bare Ir(111), surface Ir atom (bonded to 9 Ir, and to Cl and Si of the adsorbate; 0.1 Å above the adsorbate-free surface's top heavy atom) beside intact adsorbed SiCl2, coverage 0.98 per nm²
functional: r2SCAN ΔSCF on r2SCAN+rVV10 geometries
remark: its lab check passed, but had no case like this; at best metastable, as a reacted form is lower
Ir 4f7/2 binding energy (referenced to the Fermi level, calibrated to one measured line): 60.51 eV
Ir 4f7/2 binding energy shift relative to the substrate peak: -0.30 eV
Ir 4f7/2 CLS in the initial-state approximation, relative to the substrate peak: -0.30 eV
Ir 4f7/2 core-level shift from the substrate line (final-state part only): 0.00 eV